DFT results

orthorhombic Ga₃Rh₂Mg₃ (Cmcm) | r²SCAN | ε″ (interband, 0.5 eV) 107 | ε″ (interband, 0.75 eV) 57 | ε″ (interband, 1 eV) 39 | ε″ (interband, 1.25 eV) 30 | ε″ (interband, 1.5 eV) 19 | ε″ (interband, 2 eV) 14
orthorhombic ZrAlCuS₄ (Imma) | r²SCAN | magnitude of e²qQ/h at the Al site 4.74 MHz | highest nuclear quadrupole resonance frequency of aluminum 1.39 MHz | V_zz(Zr) 2.56 ×10²¹ V/m² | EFG asymmetry (Zr) 0.31 | magnitude of e²qQ/h at the Zr site 10.9 MHz | highest nuclear quadrupole resonance frequency of zirconium 3.21 MHz
tetragonal Sn₂CoSc₂ (I4₁/amd) | r²SCAN | ε_1 at 633 nm 6.7 | imaginary part of the relative permittivity at 633 nm 21
trigonal K₂MnP₂O₈ (P-3) | r2SCAN+U | electron effective mass m* 37.00 m_e